Computed values

Calculations on cleavage along a (111) plane doped with Pt at Cu sites in Cu (Fm-3m, No. 225) (Pt areal density 4.52 nm⁻², i.e. 1 per 4 in-plane primitive cells, uncharged cell, interlayer spacing 2.06 Å at the cut) with r²SCAN (remark: not checked against measurements) yield a change in rigid work of separation per Pt atom relative to the pure crystal of -0.11 eV, a theoretical cohesive strength for rigid-block separation of 22.3 GPa and a relative change in cohesive strength (peak traction) vs. the pure crystal of 0.4 %.